## rearranged form of amorphous SiO2 with F, one impact of a neutral 25 eV H atom, incident along the normal, on a line that passes 0.56 Å from F 1.4 Å below the top and 0.92 Å from Si 2.3 Å below the top, slab at 0 K
r2SCAN molecular dynamics results
remark: one trajectory, not a mean; a learned potential made the glass
kinetic energy of the atoms that stay (at the run's end, after 69 fs): 6.81 eV
gain in potential energy (at the run's end, after 69 fs): 6.83 eV
energy carried off by the damping that stands for the surrounding solid (at the run's end, after 69 fs): 0.29 eV

## bare germanium (100) with p(2×2) dimer buckling, one impact of a neutral 25 eV Ar atom, straight down the normal, aimed 0.78 Å off the Ge atom sitting 3.0 Å below the top and 1.28 Å off the Ge atom sitting 4.4 Å below the top, slab at 0 K
r2SCAN molecular dynamics results
remark: one trajectory, not a mean
kinetic energy of the atoms that stay (at the run's end, after 552 fs): 3.15 eV
gain in potential energy (at the run's end, after 552 fs): 8.83 eV
energy carried off by the damping that stands for the surrounding solid (at the run's end, after 552 fs): 6.66 eV